At the optB88-vdW//r²SCAN+rVV10 level, H2O adsorbed on a full inhibitor layer of acetylacetone (enol) (bound by Hacac → C5H7O2* + ½ H2; 3.4 per nm²) on bare TiN(100) (1.78 nm² cell) (remark: r2SCAN+rVV10 missed its lab check on layers' densities and losses) shows a molecular adsorption energy (negative if bound) of -1.06 eV.

At the HSE06-D3(BJ)//r²SCAN+rVV10 level, tetraisopropoxohafnium adsorbed on amorphous Al<sub>2</sub>O<sub>3</sub> with 7.2 OH/nm² (surface cell area 2.22 nm²) (remark: not checked against measurements; includes a surface proton's move; one patch of a glass that a learned potential made; the slab has a lower form) shows a molecular adsorption energy (negative if bound) of -2.76 eV.

According to HSE06-D3(BJ)//r²SCAN+rVV10, (2,4-dimethylpentadienyl)(ethylcyclopentadienyl)ruthenium adsorbed on a full inhibitor layer of acetylacetone (enol) (bound by Hacac + NH2* → C5H7O2* + NH3; 3.4 per nm²) on amorphous Si<sub>3</sub>N<sub>4</sub> with surface densities of 4.3 NH<sub>2</sub> and 4.3 NH per nm² (surface cell area 1.16 nm²) (remark: not checked against measurements; one patch of a glass that a learned potential made; the slab has a lower form) has a molecular adsorption energy (negative if bound) of -0.75 eV.

At the HSE06-D3(BJ)//r²SCAN+rVV10 level, tetrakis(tert-butoxo)hafnium adsorbed on a full inhibitor layer of acetic acid (bound by AcOH + OH* → C2H3O2* + H2O; 6.7 per nm²), less one molecule per cell, on amorphous HfO<sub>2</sub> with 6.7 OH/nm² (surface cell area 1.19 nm²) (remark: not checked against measurements; crowded by its periodic images; includes a rearrangement of the surface; one patch of a glass that a learned potential made) shows a molecular adsorption energy (negative if bound) of -1.15 eV.

According to rev-vdW-DF2//r²SCAN+rVV10, HfI4 adsorbed on amorphous WO<sub>3</sub> with 4.1 OH/nm² (model of the native oxide on W) (surface cell area 1.46 nm²) (remark: not checked against measurements; one patch of a glass that a learned potential made) has a molecular adsorption energy (negative if bound) of -1.07 eV.

At the r²SCAN+rVV10 level, H2 adsorbed on a full inhibitor layer of methanesulfonic acid (bound by MeSO3H → CH3SO3* + ½ H2; 5.4 per nm²) on Cu (111), bare (surface cell area 1.48 nm²) (remark: this method missed its lab check on layers' densities and losses) shows a molecular adsorption energy (negative if bound) of -0.01 eV.

According to ωB97M-V//r²SCAN+rVV10, tetrakis(dimethylamido)hafnium adsorbed on a full inhibitor layer of butanethiol (bound by BuSH + OH* → C4H9S* + H2O; 3.1 per nm²) on amorphous Ta<sub>2</sub>O<sub>5</sub> with 4.7 OH/nm² (surface cell area 1.27 nm²) (remark: not checked against measurements; one patch of a glass that a learned potential made; the slab has a lower form) has a molecular adsorption energy (negative if bound) of -1.86 eV.

According to rev-vdW-DF2//r²SCAN+rVV10, Mo(CO)6 adsorbed on a full inhibitor layer of methanesulfonic acid (bound by MeSO3H + OH* → CH3SO3* + H2O; 3.4 per nm²), less one molecule per cell, on amorphous SiO<sub>2</sub> with 4.1 OH/nm² (surface cell area 1.45 nm²) (remark: not checked against measurements; one patch of a glass that a learned potential made; the slab has a lower form) has a molecular adsorption energy (negative if bound) of -0.79 eV.

At the optB88-vdW//r²SCAN+rVV10 level, bis(ethylcyclopentadienyl)ruthenium adsorbed on a full inhibitor layer of bis(dimethylamino)dimethylsilane (bound by SiMe2(NMe2)2 → SiC6H17N2* + ½ H2; 0.7 per nm²) on Co (0001), bare (surface cell area 1.47 nm²) (remark: not checked against measurements; the inhibitors move aside, over an unknown barrier) shows a molecular adsorption energy (negative if bound) of -0.70 eV.

According to rev-vdW-DF2//r²SCAN+rVV10, MoOCl4 adsorbed on a full inhibitor layer of pyridine (bound by pyridine → C5H4N* + ½ H2; 4.7 per nm²) on bare W(110) (1.48 nm² cell) (remark: not checked against measurements; the adsorbed precursor is ionized, so this holds only at about one per cell) has a molecular adsorption energy (negative if bound) of -2.15 eV.

According to rev-vdW-DF2//r²SCAN+rVV10, bis(ethylbenzene)molybdenum adsorbed on a full inhibitor layer of (dimethylamino)trimethylsilane (bound by SiMe3(NMe2) → SiC5H14N* + ½ H2; 2.0 per nm²), less one molecule per cell, on Mo (110), bare (surface cell area 1.54 nm²) (remark: not checked against measurements; a structure isn't fully relaxed) has a molecular adsorption energy (negative if bound) of -2.81 eV.

At the HSE06-D3(BJ)//r²SCAN+rVV10 level, tricarbonyl(cycloheptatriene)molybdenum adsorbed on AlN(0001) with θ(NH<sub>2</sub>) = 0.75 and θ(NH<sub>3</sub>) = 0.25 per top-layer Al atom (surface cell area 1.00 nm²) (remark: not checked against measurements; the polar slab has an unscreened field) shows a molecular adsorption energy (negative if bound) of -0.74 eV.

At the r²SCAN+rVV10 level, dichlorobis(cyclopentadienyl)hafnium adsorbed on a full inhibitor layer of butanethiol (bound by BuSH → C4H9S* + ½ H2; 5.7 per nm²) on Ru (0001), bare (surface cell area 1.57 nm²) (remark: not checked against measurements) shows a molecular adsorption energy (negative if bound) of -0.57 eV.

At the optB88-vdW//r²SCAN+rVV10 level, MoCl5 adsorbed on a full inhibitor layer of (dimethylamino)trimethylsilane (bound by SiMe3(NMe2) + H* → SiC3H9* + C2H7N; 3.4 per nm²) on amorphous TiO<sub>2</sub> with 4.1 OH/nm² (surface cell area 1.46 nm²) (remark: not checked against measurements; one patch of a glass that a learned potential made) shows a molecular adsorption energy (negative if bound) of -0.71 eV.

According to ωB97M-V//r²SCAN+rVV10, (dimethylamino)trimethylsilane adsorbed on hydroxylated hexagonal La2O3(0001), with 10.0 OH per nm² (1.20 nm² cell) (remark: not checked against measurements; the slab has a lower form; the surface has many forms, and lower ones may exist) has a molecular adsorption energy (negative if bound) of -0.79 eV.

At the HSE06-D3(BJ)//r²SCAN+rVV10 level, H2O adsorbed on a full inhibitor layer of (dimethylamino)trimethylsilane (bound by SiMe3(NMe2) + H* → SiC3H9* + C2H7N; 2.7 per nm²) on amorphous MoO<sub>3</sub> slab with a surface OH density of 4.1 per nm², modeling the native oxide on molybdenum (surface cell area 1.46 nm²) (remark: r2SCAN+rVV10 missed its lab check on layers' densities and losses; one patch of a glass that a learned potential made) shows a molecular adsorption energy (negative if bound) of -0.29 eV.